Calculated properties

Within HSE06, the Zn_{Ga}–Zn_{Ga} pair in InGaZnO4 (space group P2/m) (Ga and Zn ordered in rows, charge -1, spin 1/2, about Cs symmetry, nucleus: O with 1 Ga at 1.88 Å and 2 Zn at 1.94 to 1.97 Å, 2.81 Å from the atom with the most spin, mean of 2 alike) is found to have a principal ¹⁷O hyperfine value (smallest in size) of 1.37 MHz, a principal ¹⁷O hyperfine value (middle in size) of 1.39 MHz, a principal ¹⁷O hyperfine value (largest in size) of -17.8 MHz and a core-polarization part of the isotropic ¹⁷O hyperfine coupling of 5.20 MHz.

Within HSE06, the N_{O}–N_{O} pair in monoclinic HfO2 (space group P2_1/c) (charge +3, spin 1/2, on the O site with 3 Hf at a mean 2.08 Å and the O site with 3 Hf at a mean 2.08 Å, about C1 symmetry, nucleus: O with 4 Hf at 2.09 to 2.35 Å, 2.71 Å from the atom with the most spin) is found to have a principal ¹⁷O hyperfine value (smallest in size) of -2.43 MHz, a principal ¹⁷O hyperfine value (middle in size) of -2.44 MHz, a principal ¹⁷O hyperfine value (largest in size) of -7.08 MHz and a core-polarization part of the isotropic ¹⁷O hyperfine coupling of 1.00 MHz.

Within HSE06, the point defect Y_{Si} in quartz (SiO2) (space group P3_221) (charge 0, spin 1/2, about C1 symmetry, nucleus: O with 2 Si at 1.60 to 1.61 Å, 2.6 Å from the atom with the most spin) is found to have a principal ¹⁷O hyperfine value (smallest in size) of 6.50 MHz, a principal ¹⁷O hyperfine value (middle in size) of 6.54 MHz, a principal ¹⁷O hyperfine value (largest in size) of -19.9 MHz and a core-polarization part of the isotropic ¹⁷O hyperfine coupling of 7.09 MHz.

Within HSE06, the F_{O}–V_{Sn} pair in rutile SnO2 (space group P4_2/mnm) (charge -2, spin 1/2, about C1 symmetry, nucleus: O with 2 Sn at 2.07 to 2.10 Å, with the most spin) is found to have a principal ¹⁷O hyperfine value (smallest in size) of 80.5 MHz, a principal ¹⁷O hyperfine value (middle in size) of 84.6 MHz, a principal ¹⁷O hyperfine value (largest in size) of -319 MHz and a core-polarization part of the isotropic ¹⁷O hyperfine coupling of 115 MHz.

The point defect Sb_{Hf} in ordered Hf0.5Zr0.5O2 (space group Pc) (polar orthorhombic phase, Hf and Zr in alternate (001) planes, charge -2, spin 1/2, about C1 symmetry, nucleus: O with 2 Zr at 2.04 to 2.18 Å and 1 Sb at 2.09 Å, 4.76 Å from the atom with the most spin) was studied in HSE06 (remark: this charge is never the stable one; a lower, rearranged state exists), where its principal ¹⁷O hyperfine value (smallest in size) equals -13.0 MHz, its principal ¹⁷O hyperfine value (middle in size) equals -13.2 MHz, its principal ¹⁷O hyperfine value (largest in size) equals -17.5 MHz and its core-polarization part of the isotropic ¹⁷O hyperfine coupling equals 0.89 MHz.

The point defect V_{O} in alpha-Al2O3 (charge -1, spin 1/2, about C1 symmetry, nucleus: O with 4 Al at 1.82 to 1.97 Å, 1.89 Å from the atom with the most spin) was studied in HSE06 (remark: this charge is never the stable one), where its principal ¹⁷O hyperfine value (smallest in size) equals -52.9 MHz, its principal ¹⁷O hyperfine value (middle in size) equals -53.0 MHz, its principal ¹⁷O hyperfine value (largest in size) equals -68.3 MHz and its core-polarization part of the isotropic ¹⁷O hyperfine coupling equals 3.10 MHz.

The point defect Cu_{Zr} in monoclinic ZrO2 (space group P2_1/c) (charge +2, spin 3/2, about C1 symmetry, nucleus: O with 3 Zr at 2.08 to 2.16 Å, 6.09 Å from the atom with the most spin) was studied in HSE06 (remark: a lower, rearranged state exists; the ground state is unsure), where its principal ¹⁷O hyperfine value (smallest in size) equals -0.11 MHz, its principal ¹⁷O hyperfine value (middle in size) equals -0.24 MHz, its principal ¹⁷O hyperfine value (largest in size) equals -8.61 MHz and its core-polarization part of the isotropic ¹⁷O hyperfine coupling equals 2.37 MHz.

Within HSE06, a vacancy of O next to a vacancy of O in wurtzite ZnO (space group P63mc) (charge +1, spin 1/2, about C1 symmetry, nucleus: O with 4 Zn at 1.95 to 1.99 Å, 1.95 Å from the atom with the most spin) (remark: this charge is never the stable one) is found to have a principal ¹⁷O hyperfine value (smallest in size) of -12.5 MHz, a principal ¹⁷O hyperfine value (middle in size) of -12.6 MHz, a principal ¹⁷O hyperfine value (largest in size) of -23.9 MHz and a core-polarization part of the isotropic ¹⁷O hyperfine coupling of 2.86 MHz.

Within HSE06, the point defect V_{O} in zircon (ZrSiO4) (charge -1, spin 1/2, about Cs symmetry, nucleus: O with 1 Si at 1.64 Å and 2 Zr at 2.11 to 2.25 Å, 2.25 Å from the atom with the most spin) is found to have a principal ¹⁷O hyperfine value (smallest in size) of -1.89 MHz, a principal ¹⁷O hyperfine value (middle in size) of 2.60 MHz, a principal ¹⁷O hyperfine value (largest in size) of 2.83 MHz and a core-polarization part of the isotropic ¹⁷O hyperfine coupling of 0.57 MHz.

The point defect Mn_{Ga} in monoclinic Ga2O3 (charge 0, spin 2, on the Ga site with 6 O at a mean 2.00 Å, about C1 symmetry, nucleus: O with 3 Ga at 1.84 to 2.03 Å and 1 Mn at 2.21 Å, 2.21 Å from the atom with the most spin) was studied in HSE06, where its principal ¹⁷O hyperfine value (smallest in size) equals -9.56 MHz, its principal ¹⁷O hyperfine value (middle in size) equals -9.60 MHz, its principal ¹⁷O hyperfine value (largest in size) equals -16.8 MHz and its core-polarization part of the isotropic ¹⁷O hyperfine coupling equals 1.49 MHz.

Within HSE06, the Ga_{In}–V_{In} pair in bixbyite In2O3 (charge 0, spin 1/2, on the In site with 6 O at a mean 2.19 Å and the In site with 6 O at a mean 2.19 Å, about C1 symmetry, nucleus: O with 1 O at 1.31 Å and 2 In at 2.45 to 2.49 Å, with the most spin) is found to have a principal ¹⁷O hyperfine value (smallest in size) of 32.4 MHz, a principal ¹⁷O hyperfine value (middle in size) of 37.7 MHz, a principal ¹⁷O hyperfine value (largest in size) of -226 MHz and a core-polarization part of the isotropic ¹⁷O hyperfine coupling of 72.6 MHz.